Relaxed structures from a DFT study of Al on Cd's site at the Cd core of the 30° Shockley partial in CdTe (F-43m)

They can include metastable forms and reference structures, such as a clean host or a free molecule. Learned potentials proposed many of the starting structures, and made any amorphous part.

The defect in the perfect supercell (AlCd287Te288), relaxed in r2SCAN:
576
Lattice="24.0947 -22.7167 0 24.0947 22.7167 0 0 0 18.5481" pbc="T T T"
Te 24.094 -19.875 -0.001
Cd 26.773 -18.928 -0.001
Te 18.74 -16.094 -0.001
Te 26.774 -16.088 -0.001
Cd 21.417 -15.143 -0.001
Cd 29.45 -15.143 -0.001
Te 13.387 -12.306 0
Te 21.419 -12.304 0
Te 29.457 -12.301 -0.002
Cd 16.064 -11.357 0
Cd 24.095 -11.356 0
Cd 32.13 -11.359 0.003
Te 16.064 -8.518 0.001
Te 24.1 -8.516 0
Cd 10.707 -7.573 0.001
Cd 18.741 -7.571 0.001
Cd 26.776 -7.571 0.001
Cd 34.835 -7.55 0.02
Te 10.708 -4.733 0
Te 18.739 -4.731 0.001
Te 26.769 -4.732 0.001
Te 42.838 -4.724 0.013
Cd 5.356 -3.787 0
Cd 13.385 -3.787 0
Cd 21.415 -3.783 0.001
Cd 29.44 -3.78 0.004
Cd 37.471 -3.823 0.024
Te 5.353 -0.947 0
Te 13.385 -0.946 0
Te 21.415 -0.942 0.001
Te 29.446 -0.944 0.001
Te 45.509 -0.943 -0.001
Cd 0.002 0.004 -0.001
Cd 8.031 -0.001 0
Cd 16.062 -0.001 0.001
Cd 24.093 0.001 0.002
Cd 32.118 0.007 0.004
Cd 40.161 -0.002 0.003
Te 8.03 2.841 0
Te 16.063 2.842 0.001
Te 24.095 2.841 0.001
Te 32.126 2.842 0.001
Cd 10.706 3.783 0
Cd 18.74 3.787 0.003
Cd 26.772 3.786 0.001
Cd 34.806 3.782 0
Cd 42.836 3.786 -0.001
Te 10.705 6.629 0
Te 18.74 6.633 0.004
Te 26.773 6.626 0.001
Te 34.806 6.619 0
Cd 13.383 7.552 0.001
Cd 21.423 7.564 0.001
Cd 29.451 7.572 0.001
Cd 37.481 7.572 -0.001
Te 13.379 10.407 0.014
Te 21.424 10.408 0.004
Te 29.45 10.411 0.001
Cd 24.106 11.355 0.001
Cd 32.129 11.356 0
Te 24.089 14.196 0.003
Te 32.124 14.196 0.001
Cd 26.771 15.144 0.002
Te 26.77 17.983 0
Cd 21.437 18.941 0
Cd 22.76 -18.925 2.319
Te 22.758 -16.087 2.318
Te 30.783 -16.094 2.319
Cd 17.403 -15.143 2.317
Cd 25.435 -15.141 2.318
Te 17.403 -12.305 2.318
Te 25.438 -12.301 2.317
Te 33.457 -12.312 2.323
Cd 12.048 -11.358 2.319
Cd 20.08 -11.356 2.318
Cd 28.113 -11.356 2.317
Te 12.046 -8.519 2.32
Te 20.082 -8.517 2.319
Te 28.132 -8.516 2.311
Te 36.141 -8.534 2.327
Cd 14.724 -7.572 2.32
Cd 22.758 -7.569 2.319
Cd 30.811 -7.574 2.305
Cd 38.788 -7.549 2.312
Te 6.692 -4.735 2.318
Te 14.724 -4.732 2.319
Te 22.755 -4.729 2.32
Te 30.79 -4.736 2.315
Te 38.834 -4.726 2.328
Cd 9.37 -3.787 2.319
Cd 17.401 -3.786 2.319
Cd 25.43 -3.784 2.321
Cd 33.456 -3.779 2.33
Cd 41.513 -3.764 2.339
Te 1.335 -0.948 2.317
Te 9.369 -0.947 2.318
Te 17.401 -0.945 2.319
Te 25.432 -0.945 2.321
Te 33.47 -0.947 2.315
Te 41.502 -0.936 2.322
Cd 4.014 -0.002 2.318
Cd 12.047 -0.001 2.318
Cd 20.077 0.003 2.321
Cd 28.107 0.002 2.322
Cd 36.153 -0.021 2.304
Cd 44.183 0.01 2.322
Te 4.012 2.838 2.318
Te 12.047 2.842 2.318
Te 20.078 2.846 2.321
Te 28.111 2.841 2.32
Te 36.149 2.819 2.311
Te 44.176 2.845 2.318
Cd 6.689 3.781 2.319
Cd 14.725 3.784 2.319
Cd 22.757 3.785 2.321
Cd 30.787 3.788 2.321
Cd 38.82 3.785 2.317
Te 14.726 6.63 2.32
Te 22.757 6.626 2.322
Te 30.789 6.626 2.32
Te 38.821 6.622 2.317
Cd 9.364 7.561 2.322
Cd 17.394 7.6 2.308
Cd 25.436 7.57 2.32
Cd 33.468 7.569 2.319
Te 25.434 10.411 2.322
Te 33.466 10.408 2.319
Te 17.382 10.454 2.292
Cd 12.033 11.338 2.34
Cd 20.078 11.359 2.311
Cd 28.114 11.357 2.32
Te 20.034 14.202 2.292
Te 28.105 14.197 2.321
Cd 22.728 15.142 2.308
Cd 30.786 15.142 2.32
Te 22.752 17.981 2.319
Cd 25.435 18.93 2.318
Te 24.095 -19.875 4.637
Cd 26.773 -18.93 4.638
Te 18.742 -16.086 4.637
Te 26.77 -16.091 4.637
Cd 21.42 -15.14 4.637
Cd 29.445 -15.148 4.638
Te 13.388 -12.306 4.636
Te 21.42 -12.301 4.637
Te 29.445 -12.307 4.638
Cd 16.065 -11.357 4.637
Cd 24.096 -11.355 4.636
Cd 32.118 -11.363 4.642
Te 16.065 -8.517 4.638
Te 24.105 -8.515 4.635
Te 32.129 -8.522 4.637
Cd 10.706 -7.574 4.638
Cd 18.743 -7.571 4.638
Cd 26.783 -7.573 4.631
Te 10.707 -4.734 4.637
Te 18.74 -4.731 4.638
Te 26.775 -4.733 4.636
Te 34.806 -4.735 4.638
Te 42.843 -4.73 4.644
Cd 5.354 -3.789 4.636
Cd 13.384 -3.787 4.637
Cd 21.416 -3.782 4.639
Cd 29.449 -3.787 4.638
Te 5.352 -0.949 4.636
Te 13.385 -0.946 4.637
Te 21.416 -0.941 4.64
Te 29.454 -0.949 4.636
Te 37.486 -0.947 4.636
Te 45.516 -0.942 4.638
Cd 0.006 0.004 4.637
Cd 8.03 -0.004 4.637
Cd 16.062 0 4.637
Cd 24.094 0.001 4.64
Cd 32.129 0.001 4.637
Cd 40.16 0.011 4.642
Te 8.028 2.836 4.637
Te 16.063 2.842 4.637
Te 24.095 2.842 4.64
Te 32.131 2.838 4.636
Te 40.16 2.845 4.637
Cd 10.706 3.777 4.638
Cd 18.736 3.801 4.634
Cd 26.772 3.786 4.64
Cd 34.811 3.777 4.63
Cd 42.839 3.793 4.637
Te 10.705 6.62 4.639
Te 18.73 6.646 4.628
Te 26.772 6.626 4.64
Te 34.808 6.616 4.634
Cd 13.38 7.559 4.64
Cd 21.413 7.575 4.635
Cd 29.451 7.572 4.639
Cd 37.482 7.572 4.635
Te 13.385 10.403 4.644
Te 21.407 10.419 4.632
Te 29.448 10.411 4.64
Cd 16.055 11.359 4.636
Cd 24.091 11.361 4.635
Cd 32.128 11.355 4.639
Te 16.056 14.203 4.606
Te 24.072 14.2 4.628
Te 32.122 14.195 4.64
Cd 26.758 15.142 4.634
Cd 18.736 15.151 4.635
Te 26.768 17.982 4.636
Cd 21.428 18.939 4.64
Cd 34.796 -7.57 4.65
Cd 37.476 -3.779 4.651
Cd 22.759 -18.926 6.956
Te 22.756 -16.088 6.956
Te 30.784 -16.094 6.956
Cd 17.404 -15.139 6.955
Cd 25.432 -15.143 6.956
Te 17.405 -12.301 6.956
Te 25.432 -12.303 6.956
Te 33.461 -12.311 6.956
Cd 12.049 -11.36 6.955
Cd 20.082 -11.354 6.956
Cd 28.106 -11.359 6.956
Te 12.047 -8.52 6.956
Te 20.087 -8.515 6.956
Te 28.114 -8.52 6.956
Te 36.151 -8.525 6.955
Cd 14.725 -7.572 6.956
Cd 22.765 -7.57 6.956
Cd 30.786 -7.573 6.957
Cd 38.825 -7.577 6.954
Te 6.689 -4.736 6.956
Te 14.724 -4.731 6.956
Te 22.758 -4.73 6.956
Te 30.79 -4.735 6.956
Te 38.828 -4.739 6.955
Cd 9.367 -3.79 6.956
Cd 17.401 -3.784 6.956
Cd 25.435 -3.787 6.956
Cd 33.462 -3.783 6.957
Cd 41.501 -3.773 6.955
Te 1.339 -0.946 6.956
Te 9.367 -0.95 6.956
Te 17.401 -0.943 6.956
Te 25.437 -0.947 6.956
Te 33.469 -0.948 6.956
Te 41.501 -0.94 6.955
Cd 4.018 -0.001 6.956
Cd 12.045 -0.005 6.956
Cd 20.075 0.012 6.956
Cd 28.114 -0.002 6.956
Cd 36.144 0.003 6.957
Cd 44.18 0.009 6.955
Te 4.014 2.839 6.956
Te 12.045 2.836 6.956
Te 28.115 2.837 6.955
Te 36.147 2.838 6.956
Te 44.175 2.845 6.956
Te 20.071 2.856 6.956
Cd 6.691 3.782 6.956
Cd 14.722 3.779 6.956
Cd 22.752 3.791 6.955
Cd 30.792 3.785 6.956
Cd 38.821 3.793 6.955
Te 14.724 6.622 6.956
Te 22.749 6.633 6.955
Te 30.791 6.623 6.955
Te 38.822 6.629 6.955
Cd 9.364 7.564 6.956
Cd 17.397 7.576 6.955
Cd 25.43 7.575 6.955
Cd 33.472 7.564 6.955
Te 17.394 10.422 6.955
Te 25.425 10.416 6.955
Te 33.468 10.404 6.955
Cd 12.037 11.35 6.956
Cd 20.075 11.36 6.955
Cd 28.106 11.359 6.955
Te 20.067 14.201 6.954
Te 28.094 14.198 6.955
Cd 22.751 15.146 6.955
Cd 30.777 15.14 6.955
Te 22.759 17.984 6.956
Cd 25.438 18.933 6.956
Te 24.095 -19.875 9.274
Cd 26.773 -18.93 9.274
Te 18.742 -16.086 9.275
Te 26.77 -16.091 9.275
Cd 21.42 -15.14 9.275
Cd 29.446 -15.147 9.274
Te 13.388 -12.306 9.275
Te 21.42 -12.301 9.275
Te 29.446 -12.307 9.275
Cd 16.065 -11.357 9.275
Cd 24.097 -11.355 9.276
Cd 32.118 -11.362 9.27
Te 16.065 -8.517 9.274
Te 24.105 -8.515 9.277
Te 32.131 -8.522 9.277
Cd 10.706 -7.574 9.273
Cd 18.743 -7.571 9.274
Cd 26.783 -7.573 9.282
Cd 34.799 -7.571 9.261
Te 10.707 -4.734 9.274
Te 18.74 -4.731 9.274
Te 26.775 -4.733 9.276
Te 34.807 -4.735 9.275
Te 42.842 -4.729 9.268
Cd 5.354 -3.789 9.275
Cd 13.384 -3.787 9.274
Cd 21.416 -3.782 9.273
Cd 29.448 -3.787 9.275
Cd 37.478 -3.782 9.261
Te 5.352 -0.949 9.275
Te 13.385 -0.946 9.275
Te 21.416 -0.941 9.271
Te 29.454 -0.949 9.276
Te 37.486 -0.949 9.276
Te 45.516 -0.942 9.273
Cd 0.006 0.004 9.274
Cd 8.03 -0.004 9.275
Cd 16.062 0 9.275
Cd 24.094 0.001 9.272
Cd 32.129 0.001 9.275
Cd 40.16 0.011 9.269
Te 8.029 2.836 9.275
Te 16.063 2.842 9.275
Te 24.094 2.842 9.271
Te 32.131 2.838 9.276
Te 40.16 2.845 9.274
Cd 10.706 3.777 9.275
Cd 18.735 3.801 9.277
Cd 26.772 3.786 9.271
Cd 34.811 3.777 9.282
Cd 42.838 3.793 9.274
Te 10.705 6.62 9.273
Te 18.73 6.646 9.283
Te 26.772 6.626 9.271
Te 34.808 6.616 9.277
Cd 13.38 7.559 9.271
Cd 21.413 7.575 9.275
Cd 29.45 7.572 9.272
Cd 37.483 7.572 9.275
Te 13.385 10.404 9.269
Te 21.407 10.419 9.277
Te 29.448 10.411 9.271
Cd 16.054 11.36 9.274
Cd 24.091 11.36 9.275
Cd 32.128 11.355 9.272
Te 16.055 14.203 9.303
Te 24.072 14.2 9.283
Te 32.122 14.195 9.272
Cd 26.758 15.142 9.277
Cd 18.736 15.151 9.273
Te 26.768 17.981 9.275
Cd 21.428 18.939 9.271
Cd 22.76 -18.925 11.593
Te 22.758 -16.087 11.594
Te 30.783 -16.094 11.593
Cd 17.402 -15.143 11.594
Cd 25.435 -15.141 11.594
Te 17.403 -12.305 11.594
Te 25.438 -12.301 11.595
Te 33.457 -12.312 11.589
Cd 12.048 -11.358 11.592
Cd 20.079 -11.357 11.594
Cd 28.113 -11.356 11.595
Te 12.046 -8.519 11.592
Te 20.082 -8.517 11.593
Te 28.133 -8.516 11.601
Te 36.141 -8.534 11.586
Cd 14.724 -7.572 11.592
Cd 22.758 -7.569 11.593
Cd 30.812 -7.575 11.608
Cd 38.787 -7.549 11.599
Te 6.692 -4.735 11.593
Te 14.724 -4.732 11.593
Te 22.755 -4.729 11.592
Te 30.79 -4.736 11.597
Te 38.835 -4.726 11.585
Cd 9.37 -3.787 11.593
Cd 17.401 -3.786 11.592
Cd 25.43 -3.784 11.592
Cd 33.456 -3.78 11.583
Cd 41.513 -3.764 11.573
Te 1.335 -0.949 11.595
Te 9.369 -0.946 11.594
Te 17.401 -0.945 11.593
Te 25.432 -0.945 11.591
Te 33.47 -0.947 11.597
Te 41.502 -0.936 11.588
Cd 4.014 -0.002 11.593
Cd 12.046 0 11.594
Cd 20.077 0.003 11.591
Cd 28.108 0.002 11.589
Cd 36.154 -0.023 11.608
Cd 44.183 0.011 11.589
Te 4.012 2.838 11.594
Te 12.047 2.842 11.595
Te 20.077 2.845 11.59
Te 28.111 2.84 11.591
Te 36.15 2.818 11.6
Te 44.176 2.846 11.592
Cd 6.69 3.781 11.593
Cd 14.725 3.784 11.593
Cd 22.757 3.784 11.59
Cd 30.787 3.788 11.591
Cd 38.82 3.785 11.594
Te 14.726 6.63 11.592
Te 22.757 6.626 11.588
Te 30.789 6.626 11.591
Te 38.821 6.622 11.594
Cd 9.364 7.56 11.59
Cd 17.393 7.599 11.603
Cd 25.436 7.57 11.59
Cd 33.468 7.569 11.592
Te 25.434 10.411 11.588
Te 33.466 10.409 11.591
Te 17.383 10.453 11.617
Cd 12.032 11.337 11.574
Cd 20.078 11.359 11.598
Cd 28.114 11.357 11.59
Te 20.034 14.202 11.617
Te 28.106 14.197 11.59
Cd 22.729 15.143 11.603
Cd 30.786 15.142 11.591
Te 22.752 17.981 11.592
Cd 25.435 18.93 11.593
Te 24.094 -19.875 13.912
Cd 26.772 -18.928 13.913
Te 18.74 -16.094 13.912
Te 26.774 -16.088 13.913
Cd 21.417 -15.143 13.912
Cd 29.451 -15.143 13.913
Te 13.386 -12.306 13.911
Te 21.419 -12.304 13.912
Te 29.458 -12.301 13.914
Cd 16.063 -11.357 13.911
Cd 24.095 -11.356 13.912
Cd 32.13 -11.359 13.909
Te 16.064 -8.518 13.911
Te 24.1 -8.517 13.912
Te 32.173 -8.516 13.932
Cd 10.707 -7.573 13.911
Cd 18.741 -7.571 13.911
Cd 26.776 -7.571 13.911
Cd 34.836 -7.547 13.89
Te 10.708 -4.733 13.911
Te 18.739 -4.731 13.911
Te 26.769 -4.732 13.911
Te 34.794 -4.725 13.919
Te 42.835 -4.723 13.9
Cd 5.356 -3.787 13.911
Cd 13.385 -3.787 13.911
Cd 21.415 -3.783 13.911
Cd 29.44 -3.781 13.908
Cd 37.471 -3.827 13.889
Te 37.495 -0.993 13.932
Te 5.353 -0.947 13.912
Te 13.385 -0.946 13.912
Te 21.415 -0.942 13.911
Te 29.446 -0.944 13.91
Te 45.509 -0.944 13.912
Cd 0.002 0.004 13.913
Cd 8.031 0 13.912
Cd 16.062 -0.001 13.911
Cd 24.093 0.001 13.91
Cd 32.119 0.006 13.907
Cd 40.161 -0.003 13.908
Te 8.03 2.841 13.912
Te 16.063 2.842 13.911
Te 24.095 2.841 13.91
Te 32.126 2.842 13.911
Te 40.158 2.83 13.913
Cd 10.706 3.784 13.913
Cd 18.74 3.787 13.908
Cd 26.772 3.786 13.91
Cd 34.806 3.781 13.91
Cd 42.836 3.785 13.912
Te 10.706 6.629 13.912
Te 18.741 6.632 13.907
Te 26.773 6.626 13.909
Te 34.806 6.619 13.911
Cd 13.383 7.556 13.909
Cd 21.424 7.563 13.91
Cd 29.451 7.572 13.91
Cd 37.481 7.572 13.911
Te 13.377 10.41 13.9
Te 21.425 10.407 13.905
Te 29.45 10.411 13.91
Cd 16.039 11.349 13.947
Cd 24.106 11.355 13.909
Cd 32.129 11.357 13.91
Te 24.089 14.196 13.907
Te 32.124 14.196 13.911
Cd 26.772 15.144 13.909
Cd 18.739 15.17 13.945
Te 26.771 17.983 13.911
Cd 21.434 18.939 13.909
Te 15.978 14.256 14.051
Cd 22.748 -18.937 16.23
Te 22.753 -16.097 16.23
Te 30.801 -16.076 16.23
Cd 17.402 -15.143 16.23
Cd 25.43 -15.146 16.23
Te 17.402 -12.305 16.23
Te 25.435 -12.305 16.23
Te 33.497 -12.269 16.23
Cd 12.048 -11.358 16.23
Cd 20.079 -11.356 16.23
Cd 28.11 -11.358 16.23
Te 12.046 -8.519 16.23
Te 20.081 -8.517 16.23
Te 28.122 -8.518 16.23
Te 36.308 -8.461 16.229
Cd 14.724 -7.572 16.23
Cd 22.758 -7.57 16.23
Cd 30.791 -7.567 16.23
Al 38.821 -7.571 16.232
Te 38.818 -4.907 16.228
Te 6.692 -4.734 16.23
Te 14.724 -4.732 16.23
Te 22.754 -4.73 16.23
Te 30.779 -4.731 16.23
Cd 9.37 -3.787 16.23
Cd 17.401 -3.785 16.23
Cd 25.429 -3.784 16.23
Cd 33.439 -3.767 16.231
Cd 41.52 -3.821 16.232
Te 41.474 -0.988 16.23
Te 1.34 -0.944 16.23
Te 9.369 -0.947 16.23
Te 17.401 -0.944 16.23
Te 25.431 -0.945 16.23
Te 33.46 -0.938 16.23
Cd 4.019 0.005 16.23
Cd 12.046 -0.002 16.23
Cd 20.077 0.004 16.23
Cd 28.106 0.003 16.229
Cd 36.139 -0.006 16.229
Cd 44.157 -0.018 16.23
Te 4.021 2.846 16.23
Te 12.046 2.841 16.23
Te 20.076 2.846 16.23
Te 28.11 2.841 16.23
Te 36.146 2.828 16.229
Te 44.165 2.822 16.23
Cd 6.698 3.797 16.23
Cd 14.724 3.78 16.23
Cd 22.757 3.783 16.229
Cd 30.786 3.788 16.23
Cd 38.82 3.786 16.229
Te 14.725 6.627 16.229
Te 22.759 6.624 16.229
Te 30.788 6.626 16.23
Te 38.82 6.622 16.229
Cd 9.382 7.595 16.23
Cd 17.404 7.556 16.229
Cd 25.438 7.569 16.229
Cd 33.468 7.569 16.229
Te 17.418 10.41 16.226
Te 25.436 10.41 16.229
Te 33.466 10.408 16.229
Cd 12.089 11.347 16.233
Cd 20.107 11.341 16.228
Cd 28.116 11.358 16.229
Te 20.085 14.186 16.226
Te 28.105 14.198 16.23
Cd 22.773 15.147 16.229
Cd 30.786 15.142 16.23
Te 22.757 17.984 16.229
Cd 25.441 18.935 16.23
Te 15.98 14.254 18.41
Te 32.172 -8.516 18.529
Te 34.795 -4.726 18.542
Te 37.495 -0.99 18.528
Te 40.158 2.831 18.546
Cd 16.041 11.345 18.507
Cd 18.743 15.168 18.508
